Compound; System; Theory; Remark; Result
gas-phase dissociation ZrCpMe3⁺ → ZrCpMe2⁺ + CH3; -; ωB97M-V//ωB97X-D3(BJ); not checked against measurements; dissociation energy D_0 0.82 eV
Al0.75Sc0.25N (wurtzite), B content 8.33% of cation sites; (0001) film, +3% biaxial strain, one Al32Sc12B4N48 SQS; DFT (PBEsol); the same calculation in r2SCAN+rVV10 missed its lab check; "optical dielectric constant normal to the c-axis 5.41; ε∞ parallel to c 5.68"
rutile TiO2; Cu atom occupying a Ti lattice site, charge 0, spin 3/2, about C1 symmetry, nucleus: O with 1 Cu at 1.97 Å and 2 Ti at 2.14 to 2.17 Å, 1.97 Å from the atom with the most spin; hybrid DFT (HSE06); a lower, rearranged state exists; "¹⁷O Fermi contact term -31.3 MHz; A_dip(¹⁷O) (A∥ = A_iso + 2A_dip) -39.8 MHz; eQV_zz/h at the ¹⁷O nucleus -13.3 MHz; quadrupolar asymmetry parameter ηQ 0.36; integrated spin magnetization in the atom's Voronoi volume 1.034 electrons; s-orbital spin population in the atom's PAW sphere 0.019 electrons"
an adlayer of acac on Ni/Si-terminated NiSi(010) (axes b < a < c); 1.73 nm² cell, acac: acetylacetonate; rev-vdW-DF2; a forced packing, past saturation; "Φ at 4.0 adsorbates per nm² 3.80 eV; mean net charge per adsorbate from Bader analysis, coverage 4.0 per nm² -1.26 e; Φ at 4.6 adsorbates per nm² 3.47 eV; mean net charge per adsorbate from Bader analysis, coverage 4.6 per nm² -1.18 e"